Simulation summary

Calculations on MgCd3Se4 [P-43m] (start: r²SCAN) with G0W0 from r2SCAN yield a least direct gap by G0W0 from r2SCAN of 2.38 eV and an excess of the least direct gap over the band gap by G0W0 from r2SCAN of 0.00 eV.
With r2SCAN, against HSE06's band edges, we obtain for silver at an interstitial site (Ag_i) in moganite (SiO2) [C2/c] a defect's donor level, below the conduction-band bottom of 1.65 eV, a defect's acceptor level, above the valence-band top of 6.37 eV and a defect's deepest level, from the nearer band edge of 1.65 eV.
Calculations on monoclinic YInS3 [P21/m] with HSE06+D3 yield a calculated least direct gap of 3.04 eV, a calculated band gap with spin-orbit coupling of 3.03 eV, a density of 3.80 g/cm³ and an energy above competing phases of 121 meV/atom.
With r²SCAN, we obtain for monoclinic Ti3Nb2Mo [P21/m] a density of 6.93 g/cm³, an energy above competing phases of 22 meV/atom, a cohesive energy of 5.43 eV/atom and a states at Fermi level of 1.07 per eV per atom.
Calculations on trigonal Ag8Al7IrO16 [P-3m1] with r²SCAN yield a density of 6.90 g/cm³, an energy above competing phases of 31 meV/atom and a cohesive energy of 5.11 eV/atom.
With DD-r2SCANH with spin-orbit coupling, we obtain for chalcopyrite CdSiP2 an excess of the least direct gap over the band gap by DD-r2SCANH of 0.00 eV.
With r2SCAN, with faces that a learned potential relaxed and DFT didn't, we obtain for Y4Co4Ga [C2/m] a formation energy of a 5 nm particle, from slabs that a learned potential relaxed and DFT didn't of 0.013 eV per atom.
With r²SCAN, we obtain for the neutral oxygen vacancy (V_O) in trigonal Al2IrO6 [P321] a change of the net moment by a vacancy of 1.03 μB.